Simulation summary

When GaAl2B2N5 (space group R3m) (-1.5% biaxial strain in the (0001) plane) is calculated with vdW-DF2, the calculated band gap is 2.80 eV.
When Ti₂CuGe (space group P4/mmm) is calculated with rSCAN (remark: doubtful: it includes the strain energy of another functional's geometry), the formation energy is -0.39 eV per atom.
We ran DFT-PBEsol on AuGaSSe (space group I2₁2₁2₁) (cell parameters taken from AgGaSSe) and found that its lowest optical phonon at the zone centre (negative if imaginary) is -36.20 cm⁻¹.
When CsCl-type MnPd is calculated with SCAN (remark: not the ground state; doubtful), the mean Fermi velocity is 5.502 10⁵ m/s.